According to HISS, near-interface V_Si in a SiO₂/Si₀.₅Ge₀.₅(001) stack (Si₀.₅Ge₀.₅ strained to Si) (7.9 Å into the Si0.5Ge0.5 from interface 1, at a site bonded to 2 Ge + 2 Si) (remark: one site in one model; one charge is only metastable; the defect moves or rebonds away from this site; the same calculation in HSE06 missed its lab check) has an energy of the -2/-3 transition level relative to the valence-band edge of Si₀.₅Ge₀.₅ of 1.28 eV.